Cs4PbCl6 in #167 by r2SCAN shifted to the HSE06 gap + spin-orbit coupling → refractive index at 589 nm (E ⊥ c) 1.76, RI at 589 nm (along c) 1.77
Sr2ScGaTe5 in #36 by r2SCAN+rVV10 shifted to the HSE06 gap → a-axis refractive index at 589 nm 3.44, n_b(589 nm) 3.17, RI at 589 nm (along c) 3.22
Na2CaMgBi2 in #26 by r2SCAN+rVV10 shifted to the HSE06 gap → a-axis refractive index at 589 nm 4.15, n_b(589 nm) 4.16, RI at 589 nm (along c) 4.36
CsAcMnTe3 in #11 by r2SCAN+rVV10 shifted to the HSE06 gap → refractive index at 589 nm at 37° to the c axis 2.40, n_b(589 nm) 2.60, refractive index n at 53° from [100] (λ = 589 nm) 2.63
C16H17NO5S in #2 by r2SCAN+rVV10 shifted to the HSE06 gap → 589 nm refractive index along an indicatrix axis inclined at 37° to b 1.66, index of refraction for 589 nm light polarized perpendicular to the bc-plane 1.77, refractive index at 589 nm at 25° to the c axis 1.91
RhH2Cl6 in #15 by r2SCAN+rVV10 shifted to the HSE06 gap → a-axis refractive index at 589 nm 1.59, refractive index at 589 nm normal to the ab plane 2.21, n_b(589 nm) 3.01
tetragonal CsPb2Cl5 by r2SCAN shifted to the HSE06 gap + spin-orbit coupling → refractive index at 589 nm (E ⊥ c) 2.14, RI at 589 nm (along c) 2.06
C9H7NO4Zn in #15 by r2SCAN+rVV10 shifted to the HSE06 gap → refractive index at 589 nm at 10° to the c axis 1.64, n_b(589 nm) 1.91, refractive index at 589 nm for light polarized almost perpendicular to the bc plane 1.95
ZrF4 in I41/amd by r2SCAN shifted to the HSE06 gap → refractive index at 589 nm (E ⊥ c) 1.63, RI at 589 nm (along c) 1.59 [lab value: ZrF4 (monoclinic, C2/c): refractive index = 1.59 (at 589 nm, single value); ZrF4 (phase not stated): refractive index = 1.59 (monoclinic)]
C16H16BFeP in #2 by r2SCAN+rVV10 shifted to the HSE06 gap → 589 nm refractive index along an indicatrix axis inclined at 14° to b 1.73, refractive index at 589 nm at 43° to the c axis 1.86, refractive index n at 37° from [100] (λ = 589 nm) 1.93
MnFe3Sn2(PO4)6 in R3 by r2SCAN+U shifted to the HSE06 gap → refractive index at 589 nm (E ⊥ c) 1.97, RI at 589 nm (along c) 1.90
Ba2FeO4 in #14 by r2SCAN+U shifted to the HSE06 gap → principal refractive index at 589 nm (axis nearly normal to the ab plane) 2.08, n_b(589 nm) 2.22, refractive index n at 4° from [100] (λ = 589 nm) 2.34